formula & space group & case & method & remark & theoretical E$_{g}$ (direct) [eV] \\
\hline
Mg2ZnO3 & P-6m2 & - & PBEsol+U & - & 2.657 \\
monoclinic AcBiRb2S4 & P2/m & at 4 gigapascals & DFT-PBEsol & - & 2.211 \\
BiInO$_{3}$ (bismuth indate) & #33 & +1.2% (001) biaxial strain & DFT-r2SCAN & - & 3.510 \\
AgHg$_{2}$AlTe$_{4}$ & #121 & - & DFT (LDA) & doubtful: the gap is so narrow that the bands may be crossed or inverted & 0.026 \\
Cu$_{2}$SbAsS$_{8}$ & #5 & in the Cu$_{2}$SbPS$_{8}$ lattice & DD-r²SCANH & - & 1.898 \\
Mg$_{2}$AgGaSe$_{4}$ & #121 & - & HISS & - & 2.936 \\
SnHfSiGeO$_{7}$ & #1 & [001] axis strained by -3.6%, remaining dimensions unchanged & AK13 & - & 4.063 \\
CuInGeS4 & I-4 & - & DD-RSH-CAM & - & 2.994 \\
KGeH$_{3}$ (potassium germyl) & #160 & - & QSGW & - & 3.781 \\
InGaSe$_{2}$ & #156 & at p = 1.5 GPa & r²SCAN+D3(BJ) & - & 0.892 \\
AgPb2Br5 & C2/c & at 2 GPa & DFT-PBEsol & - & 1.747 \\
CdZn$_{3}$SeTe$_{3}$ & #160 & - & WC & - & 0.894 \\